- short-circuited MoN(0001)/AlN(0001)/MoN(0001) capacitor with a wurtzite film and Mo-terminated electrodes, single-domain ferroelectric 8 cation planes thick, misfit taken up by straining NiAs-type MoN, abrupt interfaces, P directed from plane 1 toward the opposite interface: r²SCAN+rVV10 (remark: not checked against measurements) DOS at the Fermi level in cation layer 7 0.0084 per eV per cation, DOS at the Fermi level in cation layer 8 0.035 per eV per cation
- unsupported 8-cation-layer ZrO2 (112) slab cleaved from the tetragonal P42/nmc phase, indexed with a = 3.6 Å, b = 3.6 Å, c = 5.2 Å, coverage of 1 H2O per 37 Å² on each surface: r²SCAN+rVV10 (remark: not checked against measurements; it may have no barrier to the lower form; only metastable) out-of-plane distance between metal-ion layers 1 and 2, numbered from each free surface and averaged over the two 1.677 Å, out-of-plane distance between metal-ion layers 2 and 3, numbered from each free surface and averaged over the two 1.886 Å, out-of-plane distance between metal-ion layers 3 and 4, numbered from each free surface and averaged over the two 1.824 Å, out-of-plane distance between metal-ion layers 4 and 5, numbered from each free surface and averaged over the two 1.804 Å
- bare copper(111), reaction phenol → OPh* + H* (by O-H scission), 0.88 nm² supercell, gas pressure 10 Pa: transition-state theory on optB88-vdW//r²SCAN+rVV10 (remark: r2SCAN+rVV10 missed its lab check on sticking probabilities; assumes that the H is carried off) base-10 logarithm of the per-site net rate in s⁻¹ at 150 °C, assuming no competing reactions -1.5, base-10 logarithm of the per-site net rate in s⁻¹ at 250 °C, assuming no competing reactions -1.3, base-10 logarithm of the per-site net rate in s⁻¹ at 350 °C, assuming no competing reactions -1.1, base-10 logarithm of the per-site net rate in s⁻¹ at 450 °C, assuming no competing reactions -0.9
- 3-atom Ti cluster on CH3-covered Si(111) with full coverage of one CH3 on each top-layer Si atom, most stable three-dimensional or standing geometry: r²SCAN+rVV10 shortest Ti-Ti internuclear distance in the cluster 2.26 Å, closest contact with a surface H atom 2.15 Å, total Bader charge of the cluster 0.49 e, Σm_Hirshfeld over the cluster atoms (spin only) 4.0 Bohr magnetons, cluster–support adhesion energy, E_adh (gas-phase cluster fixed in the adsorbed geometry as reference, positive for binding) 0.69 eV
- dimerized Ge(100) slab (2×1 reconstruction, one terminal H per dimer atom), band of the umbrella of CH3 bonded to N (2 modes per cell) at the reacting site after the step Ge-H* + SiMe3(NMe2) → Ge-NMe2* + SiHMe3, cell area 1.3 nm²: DFT (PBEsol) (remark: the product may have lower forms) harmonic freq. (intensity-weighted avg.) 1371 cm^-1
- B substituting for Si at the tetragonal MoSi2(110)/Ti-terminated TiN(111) coincidence interface, areal solute density 1/0.71 nm⁻², commensurate 4:9 surface cells, θ = 0.1°, ε(TiN) = 0.9%, 0.6%: r2SCAN meta-GGA (remark: this method missed its lab check; an idealized interface, with no sites tried inside the TiN; the conductor would break within itself first) Rice-Wang ΔW_sep per solute, solute retained on the cleaved MoSi2 surface (< 0 embrittling) 0.59 eV, areal change in work of separation caused by the solute (negative if embrittling), solute on the MoSi2 fracture surface 0.13 J/m2
- gas-phase ion-pair formation e⁻ + ZnEt(iBu) → ZnEt⁻ + iBu⁺ (rearranged) + e⁻: PBE0-D3(BJ)//ωB97X-D3(BJ) (remark: not checked against measurements) thermochemical threshold E_th(0 K) 8.52 eV
- CuCl(110), reaction Cu(CNCH3)* + CNCH3(g) → Cu(CNCH3)2* at a top Cu atom (originally bonded to 3 Cl), 1.60 nm² cell: rev-vdW-DF2//r²SCAN+rVV10 (remark: not checked against measurements; the whole slab distorted, so it may not be the real surface) reaction energy of the ligand uptake step -1.19 eV
- CH3C(CH3)N* on the N-terminated ε-TaN(10-11) surface: r²SCAN+rVV10//rev-vdW-DF2 (remark: the same calculation in rev-vdW-DF2 missed its lab check) formation energy (gas-phase references: CH4, NH3, H2) 0.95 eV
- a-SiO2 (4.1 OH/nm²), band of the antisymmetric N-C stretch of CH3 bonded to N (mixed with the rock of CH3 bonded to N; one mode per cell) at the reacting site after the step O-H* + O-Hf(C5H5)(NMe2)2* → (O)2Hf(C5H5)(NMe2)* + HNMe2 (earlier: HfCp(NMe2)3 binds at O-H and loses NMe2 as HNMe2), cell area 1.5 nm²: r²SCAN+rVV10 (remark: not checked against measurements; one small patch, and a learned potential made the glass; the product may have lower forms) per-cell infrared absorption intensity for light polarized normal to the surface 2.7 km/mol
- vacuum-separated HfO2 (101) slab containing 8 cation planes and constructed from the non-centrosymmetric orthorhombic structure (space group Pca2_1), polar axis ∥ c, double-sided HF adsorption at 1 per 36 Å² per face: r²SCAN+rVV10 (remark: not checked against measurements; includes the effect of the field from its faces' net charge) surface excess stress per side of the slab, parallel to the 5.01 Å cell axis (negative if compressive) -2.98 N/m, excess in-plane normal force per unit width per face perpendicular to the 5.01 Å cell edge (positive in tension) 1.65 N/m, per-face excess shear stress magnitude along the 5.01 Å cell vector 0.55 N/m
- gas-phase dissociative ionization e⁻ + CuCl(NCMe) → Cu(NCMe)⁺ + Cl + 2 e⁻, NCMe: acetonitrile: B2GP-PLYP-D3(BJ)//ωB97X-D3(BJ) (remark: not checked against measurements) thermochemical threshold E_th(0 K) 10.62 eV
- Al0.67Sc0.33N:Ti,C (layered hexagonal, planarity enforced, Ti = 4.17% of cations, C = 4.17% of anions), no applied stress, one SQS realization with cell contents Al30Sc16Ti2C2N46: r²SCAN+rVV10 (remark: not checked against measurements) a-axis lattice constant 3.439 Å, c 4.302 Å
- SiBrN(CH3)2(ads) → N(CH3)2(ads) + SiBr(ads) on Si-terminated t-MoSi2(112): rev-vdW-DF2 (remark: not checked against measurements; the surface itself rearranges) reaction energy for separately adsorbed reactants and products 0.05 eV
- amorphous InGaZnO4 of low density (5.53 g/cm³), O atom (bonded to 1 Ga and 2 Zn; 3.27 Å from the defect) at an O vacancy (charge 0; the missing O was bonded to 1 Ga and 2 Zn; nearest metals Zn at 1.7 Å, Ga at 1.9 Å, Zn at 2.5 Å, Zn at 3.3 Å and Ga at 3.8 Å): LAK on r²SCAN geometries (remark: such values missed their lab check; a learned potential made the glass; it may ionize in a larger cell) ¹⁷O QCC (C_Q) 4.75 MHz
- CH2CHCCHCHCHC adsorbed on Rh(111): rev-vdW-DF2 nearest surface Rh distance from adsorbate C 1.97 Å, longest C-C bond length in the adsorbate 1.46 Å
- bare CoSi2(111), ending in a Si-Co-Si trilayer, C atom (bonded to 3 H and C; one of 2 alike) of intact adsorbed SiH3(NEt2), coverage 0.91 per nm²: RPBE ΔSCF on r²SCAN+rVV10 geometries (remark: its lab check passed, but had no case like this; at best metastable, as a reacted form is lower) C 1s core-level binding energy relative to E_F (calibrated against one experimental peak) 284.88 eV
- bare α-Al2O3(0001), ordered monolayer of the phosphonic acid C12H11O3P (R-PO(OH)2 → RPO3H* + H*, R = biphenyl-4-yl, H* on a surface anion), 5.11 molecules per nm², 2 per cell: rev-vdW-DF2 (remark: this kind of calculation missed its lab check; such tilts were far too large; protons moved, so the layer isn't quite the equation's product; includes a rearrangement of the surface) mean tilt angle θ of the tails relative to the surface normal 1.5 °
- amorphous phase of GeS2, reaction Ge-S + H2O → Ge-OH + H-S of one molecule with one Ge-S bond, one representative site, d(Ge–S) = 2.22 Å, ∠Ge–S–Ge = 100°, attacked Ge bound to 4 S, leaving S to 2 Ge: PBE0-D3(BJ) on r²SCAN+rVV10 geometries (remark: a learned potential made the glass; a higher saddle may lie on the way) theoretical Γ-point band gap of the cell at the transition state 3.00 eV
- gaseous HfH(iPr)2, name: hydridodiisopropylhafnium: ωB97M-V//ωB97X-D3(BJ) (remark: not checked against measurements) first adiabatic ionization energy (cation relaxes to a rearranged structure) 5.27 eV
- reaction Al(acac)(CH3)* → Al(acac)* + CH3* on Al-terminated RuAl(100), acac: acetylacetonate: optB88-vdW//rev-vdW-DF2 (remark: the same calculation in rev-vdW-DF2 missed its lab check) activation energy from the adsorbed reactant 1.66 eV
- HfZrO4 (space group P-1), As on O's site, an ordered alloy, on the 2i site with 1 Hf + 2 Zr + 1 O neighbours at a mean 2.20 Å: r2SCAN meta-GGA Q_Bader(As), q = +5 1.67 e, Q_Bader(As), q = +3 0.63 e, Q_Bader(As), q = +1 -0.35 e, Q_Bader(As), q = -1 -1.27 e
- Ca-substituted rutile TiO2 (8-f.u. supercell, 2 Ca_Ti, 2 oxygen vacancies), lowest arrangement found, stress-free, space group Amm2, the ideal rutile cell's axes a ≤ b, single domain at 0 K and fixed strain: DFT (PBEsol) (remark: the same calculation in r2SCAN+rVV10 missed its lab check; the rutile cell is probably only metastable; the rutile cell is partly reconstructed; its symmetry isn't settled; undoped rutile TiO2 comes out much too soft) ΔD/(ε_0 ΔE) along c between E = ±1 MV/cm 29.9, c-axis induced polarization at E = 1 MV/cm 2.56 μC/cm2, volumetric capacitive energy density at 1 MV cm⁻¹ along c 1.28 J/cm³
- second transition state in the aqueous cleavage of the Si-N bond of Si(NHSiH3)2(OH)-NHSiH3 (a cluster model of silicon nitride) by HF with H3PO4, 3 further explicit waters, etchant at 1 mol/L, its parts already together, associative path; at this point: H transfer: ωB97M-V/SMD//B3LYP-D4 WBI(Si–N_leaving) 0.62, intrinsic atomic orbital (IAO) charge on the Si center 1.75 e, leaving N atom charge (IAO) -1.08 e